First-principles data

fluorinated (-111) surface of monoclinic HfO2 with 18.3 F atoms per nm², ligand transfer F* + Sn(acac)2 → acac* + SnF(acac), which hands acac to a top Hf atom (originally bonded to 5 F and 3 O), cell area 1.31 nm²; r2SCAN+rVV10 (remark: the starting site has a lower form; the surface is metastable, as it has a lower form); O-Hf distance of the newly formed bond in the product: 2.34 Å